crystal; space group; theory; result
Sm3ReO7; Amm2; r²SCAN; "conduction-band density-of-states effective mass 7.9 mₑ; effective conduction band density of states (300 K) 5.6e+20 cm^-3; energy difference from the first conduction band to the next with the same spin 0.63 eV; effective mass (holes) 3.1 mₑ; mdh* 3.0 mₑ; VB effective density of states at 300 K 1.3e+20 cm^-3"
Ba2Ag3US6; C2/m; r2SCAN+rVV10; "nearest-neighbour Ag–S distance 2.50 Å; nearest-neighbour U–S distance 2.57 Å; nearest-neighbour Ba–S distance 3.07 Å"
C16H16S8; #14; r2SCAN+rVV10; "nearest-neighbour C–H distance 1.09 Å; distance between nearest carbon atoms 1.22 Å; nearest-neighbour C–S distance 1.65 Å"
Au7Bi2; #166; r²SCAN; "average atomic basin volume of gold from Bader analysis 20.1 Å³; average atomic basin volume of bismuth from Bader analysis 25.1 Å³"
CS4Sc5; #139; r²SCAN; "ratio of absorption cross-section to particle volume for a small sphere suspended in water at wavelengths of 400 to 700 nm 20 μm²/μm³; ratio of absorption cross-section to particle volume for a small sphere suspended in water at wavelengths of 700 to 1350 nm 20 μm²/μm³"
C28H16Br4N4; #2; r2SCAN + spin-orbit coupling; "valence-band spin splitting Δv 0.00 meV; valence-band spin-splitting strength αv 0.00 eV Å; conduction-band spin splitting 0.00 meV; CB spin-splitting coefficient α 0.00 eV Å"
AuF6Sr; #12; r2SCAN shifted to the HSE06 gap; "refractive index extrapolated to infinite wavelength 1.84; high-frequency dielectric constant ε∞ 3.37; refractive index at 589 nm 2.06; Δn(λ → ∞) 0.283; birefringence at 589 nm 0.614; threshold energy for direct absorption of 1 per micrometer 2.31 eV"
BiO19Ta7; #188; r²SCAN; "band gap pressure coefficient 8.1 meV/GPa; theoretical bandgap volume deformation potential αV -1.63 eV; theoretical V(∂Eg^dir/∂V) -2.17 eV; bulk modulus B 200 GPa"